Computed values

## V_O–N complex near the a-HfO<sub>2</sub>/a-InGaZn<sub>4</sub>O<sub>7</sub> interface, at a depth of 0.9 Å in amorphous InGaZn<sub>4</sub>O<sub>7</sub> from interface 2
HISS results
remark: one site in one model; a metastable level in HSE06; the same calculation in HSE06 missed its lab check
E<sub>t</sub> − E<sub>v</sub> (0/-1), a-InGaZn<sub>4</sub>O<sub>7</sub>: 2.09 eV

## H interstitial near the amorphous Al<sub>2</sub>O<sub>3</sub>/amorphous InGaZn<sub>4</sub>O<sub>7</sub> interface, 1.5 Å deep in the amorphous Al<sub>2</sub>O<sub>3</sub> measured from interface #2, number of bonds: 1 to O for charge +1 e, 2 to Al for charge -1 e
TASK results
remark: one site in one model; a metastable level in HSE06; the same calculation in HSE06 missed its lab check
E<sub>t</sub> − E<sub>v</sub> (0/-1), a-InGaZn<sub>4</sub>O<sub>7</sub>: 0.38 eV